Simulation summary

1. Y3Ir2Sn4 intermetallic (space group C2/m): r2SCAN meta-GGA tin 5p occupation number per atom 2.8, tin 5p band centre (filled states only, Fermi level at zero) -3.04 eV
2. LaCu2Zn intermetallic (space group P63/mmc): r2SCAN meta-GGA lanthanum 5d occupation number per atom 2.5, lanthanum 5d band centre (filled states only, Fermi level at zero) -2.09 eV, lanthanum 4f occupation number per atom 0.2, lanthanum 4f band centre (filled states only, Fermi level at zero) -1.87 eV, copper 3d occupation number per atom 9.7, copper 3d band centre (filled states only, Fermi level at zero) -3.29 eV
3. Zr3Cu4Si2 (zirconium copper silicide) (space group P-62m): r2SCAN meta-GGA average volume of zirconium atoms by Bader partitioning 14.1 Å^3, average volume of copper atoms by Bader partitioning 14.5 Å^3, average volume of silicon atoms by Bader partitioning 19.0 Å^3
4. Ti4W2Ge5 (titanium tungsten germanide) (space group Ibam): r2SCAN meta-GGA electronic DOS at the Fermi energy 0.49 per eV per atom
5. Sc3TiTa3N8 (scandium titanium tantalum nitride) (space group R-3m): r2SCAN meta-GGA principal component of the electric field gradient at the scandium site 0.77 ×10²¹ V/m², η of the EFG at Sc 0.30, magnitude of C_Q(Sc) 4.09 MHz, highest pure quadrupole resonance frequency of scandium 0.868 MHz, principal component of the electric field gradient at the titanium site -1.08 ×10²¹ V/m², η of the EFG at Ti 0.00
6. Hg2V3Cl8 (space group C2/m): r2SCAN+U+rVV10 magnetic moment on the mercury atom -0.06 μB
7. CuC6H8O4·2H2O (space group P-1): HSE06 hybrid DFT largest sphere-integrated Cu moment magnitude 0.76 μB
8. Ba3Ir4In4 intermetallic (space group I-43m): r2SCAN meta-GGA second-order elastic constant C11 119 GPa, second-order elastic constant C12 64.1 GPa, second-order elastic constant C44 39.5 GPa